compound  space group  method  calculated band gap [eV]
CaHfS2  P63/mmc  HSE06  0.00